First-principles data

crystal & system & method & remark & result \\
\hline
otherwise clean Si(001)-2×1 with one C atom in the nearest like top site not bonded to the site & reaction GeH3* → GeH2* + H* (decomposition of an adsorbed fragment; the group's H moves to a surface Si atom that is three or more bonds from its site, and its Ge atom bonds to a surface Si atom that is bonded to its site) at the two atoms of one dimer (Si-GeH3 and Si-H), slab model with a 2.36 nm² lateral cell & RPBE//r2SCAN+rVV10 & not checked against measurements; a bare dimer is flat rather than buckled in some state & energy of reaction 0.44 eV; energy of reaction to the product, lowest-energy site found -0.77 eV \\
Mo(NH3)Br4* → Mo(NH2)Br4* + H* on the Mo/N-terminated β-Mo2N(001) surface & - & RPBE//rev-vdW-DF2 & this method puts whole depositions too far uphill & reaction energy E_rxn, non-interacting separate adsorbates -0.17 eV \\